Calculated properties

PET-MAD-S 1.6 (machine-learned potential) predicts that Nb2GeAs3 (P-4m2, #115) (remark: without LO-TO splitting) has a highest phonon wavenumber at q = 0 (without LO–TO splitting) of 267 cm^-1.